crystal  case  theory  remark  vacuum-level shift upon adsorption (vs. the adsorbate-free surface) [eV]
SiO₂(101) (α-cristobalite, single SiOH: 4.9 nm⁻²)  adsorbed product of the step O-MoCl4* + MeOH → O-MoCl3(OMe)* + HCl (earlier: MoCl5 binds at O-H and loses Cl as HCl), coverage 0.61 per nm²  r2SCAN on r2SCAN+rVV10 geometries  the product may have lower forms  0.00
bare alpha-Al₂O₃ (0001)  intact adsorbed EtOH, coverage 0.73 per nm²  r2SCAN on r2SCAN+rVV10 geometries  -  -0.53